DD-RSH-CAM run on cubic BAs [F-43m], P on B's site (remark: unreliable, as a larger cell changes the relaxation energy greatly) finished: Franck-Condon shift d_FC for capture of a hole by a center of charge +1 = 0.17 eV
harmonic transition-state theory on RPBE//rev-vdW-DF2 run on H transfer from adsorbed CHOH to the Si/Ti-terminated C54-TiSi2(131) surface (unit cell with a < b < c) to give HCO* and H* finished: log10 of the forward rate constant in s⁻¹ at 200 °C = 8.2, log10 of the forward rate constant in s⁻¹ at 300 °C = 9.0, log10 of the forward rate constant in s⁻¹ at 400 °C = 9.6, log₁₀(k_−1/s⁻¹), reverse step, per site with θ = 1 for each reacting adsorbate, T = 300 °C = 1.7
PBEsol on HSE06 geometries run on 4H-SiC [P63mc], complex of a magnesium substitutional on silicon and a vanadium substitutional on silicon, 4H polytype, charge 0, spin 1/2, on the hexagonal site of Si and the quasi-cubic site of Si, about C1 symmetry, nucleus: C with 3 Si at 1.85 to 1.86 Å and 1 Mg at 2.16 Å, with the most spin finished: ¹³C Fermi contact term a = 22.8 MHz, ¹³C anisotropic hyperfine parameter b (A∥ = a + 2b) = 31.2 MHz, N↑ − N↓ in the atom's Voronoi cell = 0.330 electrons
PBE0-D3(BJ) on r2SCAN+rVV10 geometries run on OSG (SiCOH) with one methyl group per three Si atoms (modeled as Si30C10O55H30), reaction Si-CH3 + CH3OH → Si-OCH3 + CH4 of one molecule with one Si-CH3 bond, one bond chosen as representative, 1.84 Å long, coordination 3 O + 1 C at the attacked Si and 3 H + 1 Si at the leaving C, angles to the bond at that C 109°, 111°, 112° (remark: the same calculation in r2SCAN+rVV10 missed its lab check on reaction energies; the glass is a bond-switching model) finished: energy change on reaction (starting from the free gas and the empty glass, by-product lost to the gas phase, negative if energetically favoured) = -1.17 eV
r2SCAN+rVV10 run on amorphous HfO2 with a surface OH density of 6.7 nm⁻², band of the bend of OH bonded to two Hf (the 2nd highest in wavenumber of 5 such; one mode per cell) at the reacting site before the step O-H* + MoO2Cl2 → O-MoO2Cl* + HCl, simulation cell of 1.2 nm² (remark: not checked against measurements; one small patch, and a learned potential made the glass) finished: infrared intensity per cell for polarization perpendicular to the surface = 21 km/mol
harmonic transition-state theory on r2SCAN+rVV10//rev-vdW-DF2 run on the reaction SiH2I2* → SiHI2* + H* on Si-terminated TaSi2(10-12) precovered with 3.9 N(CH3)2 per nm², 1.53 nm² cell (remark: the same calculation in rev-vdW-DF2 missed its lab check on clean surfaces' barriers; an adsorbed state may be short-lived; it may split as it lands; the layer rearranges into a higher form than its reference, and a lower one may exist; the barrier may be far too high, as the top wasn't joined to the reactant; no saddle, as the path falls straight to the products) finished: log10 of the forward rate constant in s⁻¹ at 200 °C = 6.9, log10 of the forward rate constant in s⁻¹ at 300 °C = 7.8, log10 of the forward rate constant in s⁻¹ at 400 °C = 8.5
ωB97M-V//ωB97X-D3(BJ) run on gas-phase dissociative electron attachment e⁻ + Pt(NH2)(acac) → Pt(acac)⁻ + NH2, acac: acetylacetonato (remark: not checked against measurements) finished: thermochemical reaction threshold ΔE(0 K) = 2.41 eV
rev-vdW-DF2 run on bare θ-TaN(0001), ending in Ta, ordered monolayer of the phosphonic acid C6H7O3P (R-PO(OH)2 → RPO3H* + ½ H2, R = phenyl), 3.84 molecules per nm², 2 per cell (remark: not every molecule is bonded to the surface; a ring has leant over, and binds through its carbons; a proton has passed between the heads, so the equation gives their average form) finished: mean count of surface attachment bonds = 6 per molecule, average length of the bonds between the molecule's oxygen and surface tantalum = 2.00 Å, average length of the bonds between the molecule's carbon and surface tantalum = 2.43 Å
LAK with a full core hole on r2SCAN geometries run on amorphous oxide with a metal composition of In:Ga:Zn = 2:2:1, O atom (neighbours Ga at 1.85 Å (which has 4 O), Ga at 1.99 Å (6 O), In at 2.07 Å (6 O)), 1 eV broadening applied, energies calibrated with the experimental ZnO peak, for defect-free quenched realization 7 after reorganising to a lower-energy structure (remark: not checked against measurements; a learned potential made the glass) finished: maximum cross-section σ_max of the 1st of 4 O K-edge absorption peaks = 1.01 Mb, O K-edge XAS peak cross-section (peak 2 of 4) = 0.73 Mb, σ_abs at the 3rd of 4 O K-edge peaks = 0.62 Mb, O K-edge XAS peak cross-section (peak 4 of 4) = 0.37 Mb
DFT (r2SCAN) run on Si3Ge (P-4m2) doped with beryllium to 7.5×10²⁰ cm⁻³ (6.25% of the germanium sites), periodically doped ordered alloy, neutral impurities, r2SCAN cell parameters from before doping, excluding SOC (remark: not checked against measurements) finished: free-hole-to-acceptor ratio p/N_A = 2
optB86b-vdW on r2SCAN geometries run on MoC [P-6m2], Cd on Mo's site (remark: not checked against measurements) finished: Cd impurity formation energy, referenced to bulk Cd and bulk Mo = 5.34 eV
rev-vdW-DF2 run on the reaction Ni(EtCp)2(g) + SiH4(g) → NiSi(s) + EtCpH(g) + cyclo[C(CHCH3)CHCHCHCH](g) + 2 H2(g), EtCpH: 1-ethylcyclopentadiene (remark: this method missed its lab check, putting depositions too far uphill) finished: electronic reaction energy ΔE_r = -0.95 eV, thermodynamic driving force as ΔG of reaction at 200 °C, each gas at 1 bar = -2.30 eV, thermodynamic driving force as ΔG of reaction at 300 °C, each gas at 1 bar = -2.55 eV, thermodynamic driving force as ΔG of reaction at 400 °C, each gas at 1 bar = -2.81 eV
r2SCAN+rVV10 on r2SCAN geometries run on monoclinic ZrO2(-111), starting from the bare surface, with 2 F put in place of O at 6.8 per nm², recoil ejection of ZrF from the surface, outward-normal kick to the whole ZrF group incl. shared ligands, 4 Zr-O, 3 Zr-F and 1 F-Zr bonds to the surface, Zr 2.95 Å below the highest atom, 1.33 nm² cell, 0 K (remark: not checked against measurements) finished: unrelaxed removal energy of neutral ZrF (all atoms fixed) = 20.35 eV
PBE0-D3(BJ)//ωB97X-D3(BJ) run on gas-phase dissociative ionization e⁻ + TeH(NEt2) → Te(NEt2)⁺ + H + 2 e⁻ (remark: not checked against measurements; a ground state's spin is unsure) finished: thermochemical reaction threshold ΔE(0 K) = 9.66 eV
PBEsol on HSE06 geometries run on diamond cubic Si [Fd-3m], calcium in an interstitial position, charge 0, spin 1, about C3v symmetry, nucleus: Si with 4 Si at 2.31 to 2.49 Å and 1 Ca at 2.56 Å, 2.56 Å from the atom with the most spin, mean of 3 alike (remark: probably depends on the cell's size; the isotropic part lacks core polarization) finished: Fermi-contact hyperfine coupling a for silicon-29 = -38.8 MHz, ²⁹Si dipolar hyperfine coupling T (A∥ = a_iso + 2T) = -0.51 MHz
HSE06 ΔSCF on r2SCAN+rVV10 geometries run on bare β-Ga2O3(010), Cl atom (bonded to Mo, and to Ga of the surface; one of 2 alike) of intact adsorbed MoO2Cl2, coverage 0.73 per nm² (remark: its lab check passed, but had no case like this; the surface is metastable, as it has a lower form; at best metastable, as a reacted form is lower) finished: Cl 2p3/2 core ionization energy (relative to the vacuum level of the surface with no adsorbate, calibrated using one experimental peak) = 204.68 eV
LAK on r2SCAN geometries run on amorphous oxide with a metal composition of In:Ga:Zn = 3:2:1, In atom (bonded to 4 O and 1 H; to 6 O without the defect; 1.87 Å from the defect) at interstitial H (charge -1; as H on metal; nearest metals Zn at 1.8 Å, In at 1.9 Å, Ga at 2.6 Å, Ga at 3.0 Å and In at 3.0 Å) (remark: such values missed their lab check, which had only other elements; a learned potential made the glass; usually not the lowest form at this charge) finished: ¹¹⁵In C_Q = 155 MHz
CCSD(T)//ωB97X-D3(BJ) run on gas-phase oxidative addition of CH3CH2I to CuI to form Cu(C2H5)I2 (remark: the same calculation in ωB97M-V missed its lab check on activation energies; a large T1 diagnostic; backside and radical paths weren't searched; its basis overbinds saddles with such heavy atoms, so the barrier is probably too low) finished: transition-state enthalpy relative to the separated reactants at 298 K for the triplet pathway = 210.3 kJ/mol
r2SCAN+rVV10 run on layered hexagonal (held flat) AlN with Ca on 8.33% of the cation sites and Ti on 8.33% of the cation sites, clamped to the wurtzite phase's (0001) plane at +3% biaxial strain, one quasi-random Al40Ca4Ti4N48 cell (remark: not checked against measurements) finished: ΔE relative to the wurtzite film = 173.2 meV per formula unit
RPBE//r2SCAN+rVV10 run on α-cristobalite SiO2(101) with single silanols (one OH per surface Si) at 4.9 per nm², reaction O-La(C5H5)2* + O3 → O-La(C5H5)(C5H5O3)* (oxidant's insertion; following O-H* + LaCp3 → O-La(C5H5)2* + CpH; the grafted La is bonded to two O and two OH of the surface), surface supercell of 1.63 nm² (remark: not checked against measurements; one determinant describes ozone poorly; other bonds change too) finished: forward barrier from an intermediate state = 0.81 eV, energy of the transition state above the separated reactants = 0.33 eV, E_a,rev (from an intermediate) = 0.66 eV
hybrid DFT (HSE06) run on MgO [Fm-3m], complex of a boron substitutional on magnesium and an oxygen-site vacancy, charge 0, spin 1/2, about Cs symmetry, nucleus: B with 2 O at 1.50 Å and 3 Mg at 2.48 to 2.51 Å, part of the defect and with the most spin (remark: in a test radical the isotropic part was over 25% off the all-electron value) finished: ¹¹B isotropic HFCC = 601 MHz, b(¹¹B) (A∥ = a + 2b) = 30.6 MHz
r2SCAN molecular dynamics run on initially bare Cu(111), then modified (added I: 6.1 per nm²), recoil ejection of I from the surface, kick along the outward normal to the I atom, which has 3 I-Cu bonds to the surface and is outermost, 0.66 nm² cell at 0 K, one trajectory after a recoil of 3.1 eV (remark: may be off, as the trajectory didn't conserve energy well) finished: ΔE_pot at 24.77 fs = 0.47 eV, ΔE_pot at 53.92 fs = 1.15 eV, ΔE_pot at 88.52 fs = 1.75 eV, ΔE_pot at 124.4 fs = 2.14 eV, ΔE_pot at 178.2 fs = 2.42 eV, ΔE_pot at 237.99 fs = 2.50 eV
hybrid DFT (HSE06) run on wurtzite GaN [P63mc], Ca on Ga's site next to P on N's site, in its lowest form at each charge (remark: its two charges lie on unlike sites or axes; not checked against measurements) finished: (+1/0) charge transition level above the VBM at -1.5% hydrostatic volume change = 1.083 eV, (+1/0) charge transition level above the VBM at +1.5% hydrostatic volume change = 1.073 eV, defect level E(+1/0) − E_v, (001) biaxial strain of +2% = 0.618 eV, Fermi level above E_V at which the stable charge state changes between +1 and 0, for the lowest-energy defect orientation at +1% strain under uniaxial stress along [100] = 1.067 eV
optB88-vdW//rev-vdW-DF2 run on acac adsorbed on Al-terminated θ-CuAl2(001) precovered with 10.9 Al per nm², 1.83 nm² cell, acac: acetylacetonate (remark: the same calculation in rev-vdW-DF2 missed its lab check on clean surfaces; the surface itself rearranges; the layer rearranges into a higher form than its reference, and a lower one may exist; the clean surface's cell may differ in width) finished: change in adsorption energy relative to the clean surface (positive = weaker binding) = 0.36 eV
ωB97M-V//ωB97X-D3(BJ) run on ligand-transfer intermediate in the gas-phase reaction ScBr3 + Al(C2H5)3 → Sc(C2H5)Br2 + Al(C2H5)2Br, spin singlet, original and newly formed bonds coexisting (remark: not checked against measurements) finished: enthalpy relative to the separated reactants at 298 K = -149.9 kJ/mol
PBE0-D3(BJ)/SMD//B3LYP-D4 run on Si-Si bond oxidation in an aqueous medium with HO2⁻ as the oxidant (silicon represented by a Si(SiH3)(OH)2-SiH3 cluster), 2 more waters included explicitly, 1 mol dm⁻³ etchant, oxidation proceeds stepwise (remark: this method missed its lab check; the change with temperature is unreliable) finished: log10 of the pseudo-first-order Eyring rate constant per bond in s⁻¹ at 80 °C and 1 mol/L etchant = 8.3
DFT (r2SCAN) run on amorphous oxide with a metal composition of In:Ga:Zn = 5:1:3, O atom (bonded to 1 Ga and 3 Zn; 3.43 Å from the defect) at interstitial H (charge -1; as a hydroxyl; nearest metals Zn at 2.6 Å, In at 2.6 Å, Ga at 2.6 Å, Zn at 2.6 Å and Ga at 2.7 Å) (remark: not checked against measurements; a learned potential made the glass; it may ionize in a larger cell; metals trap two of the electrons, and in HSE06 such forms are almost never as stable as charge +1; includes a lasting rearrangement of the glass; without the cell's charged background, about 0.2 eV higher per unit of positive charge; with the core hole its sign may differ) finished: initial-state contribution to the O 1s binding energy shift from the average over O atoms in the defect-free film = 0.28 eV, initial-state O 1s core-level binding energy shift relative to the same atom in the defect-free structure = -0.06 eV
DD-PBE0 on HSE06 geometries run on ordered Hf0.5Zr0.5O2 [Pc], complex of a gallium substitutional on hafnium and a nitrogen substitutional on oxygen, polar orthorhombic phase, Hf and Zr in alternate (001) planes, charge +1, spin 1/2, on the O site with 2 Hf and 1 Zr at a mean 2.11 Å, about C1 symmetry, nucleus: O with 1 Hf at 2.11 Å, 2 Zr at 2.11 to 2.23 Å and 1 Ga at 2.15 Å, 2.97 Å from the atom with the most spin finished: ¹⁷O isotropic hyperfine coupling constant = -2.31 MHz, anisotropic ¹⁷O hyperfine coupling constant b (A∥ = a + 2b) = -1.14 MHz, eQV_zz/h at the ¹⁷O nucleus = -1.60 MHz, N↑ − N↓ in the atom's Voronoi cell = 0.005 electrons
PBEsol ΔSCF on r2SCAN geometries run on molybdenite (MoS2) [P63/mmc], complex of an oxygen substitutional on sulfur and a titanium substitutional on molybdenum, 2H polytype, at the measured lattice, charge -2, atom: Mo with 1 O at 2.06 Å and 5 S at 2.39 to 2.41 Å, 2.1 Å from the defect (remark: such values missed their lab check, which had only other elements) finished: Mo 3d core-level shift relative to the perfect crystal = -0.72 eV
HSE06 on r2SCAN geometries run on amorphous In-Ga mixed oxide with a molar In-to-Ga ratio of 2:1, O atom (bonded to 2 In and 2 Ga; 3.95 Å from the defect) at interstitial H (charge +1; as a hydroxyl; nearest metals In at 2.4 Å, In at 2.4 Å, In at 2.7 Å, Ga at 2.7 Å and Ga at 2.9 Å) (remark: such values missed their lab check; a learned potential made the glass) finished: oxygen-17 quadrupolar coupling C_Q = 3.12 MHz
r2SCAN+rVV10 run on Si0.5Ge0.5(100), with OH on each dimer's Si and H on its Ge, on alternate sides of the row, etch step (*Ge)(*GeH)(*Si)Si(OH) + HCl(g) → (*GeH)(*Si)SiCl(OH) + *GeH (HCl breaking the Si-Ge back bond), at the Si that starts bonded to O at 1.66, Si at 2.36, Ge at 2.39 and Ge at 2.47 Å, whose 2.39 Å bond breaks, 1.22 nm² cell (remark: not checked against measurements; one random arrangement of the alloy) finished: energy change on adsorption of the intact reactant (negative if bound) = -0.50 eV, reaction energy from separated reactants to product = -0.40 eV
r2SCAN on r2SCAN+rVV10 geometries run on Cl-substituted 2H-MoS2 (P63/mmc, 2.08% of S replaced, N_Cl = 7.7×10²⁰ cm⁻³), 3D bulk layered phase, charge-neutral ordered dopants, undoped r2SCAN+rVV10 cell, dopant site with only a mirror plane (m), no spin-orbit (remark: not checked against measurements; another form is close in energy, and other methods may prefer it) finished: energy change from undoped to doped crystal for the lowest majority-spin sublevel of the conduction band minimum = -0.521 eV, majority-spin spectral weight of the lowest CBM sublevel = 8 %, energy shift upon doping of the second-lowest majority-spin level of the split conduction band minimum = -0.072 eV, spectral weight of level 2 (second-lowest in energy) of the split conduction band edge, majority spin = 25 %, doping-induced energy shift of the 3rd-lowest sublevel of the split conduction band edge, majority spin = -0.023 eV, majority-spin spectral weight of the third-lowest split conduction-band-edge level = 31 %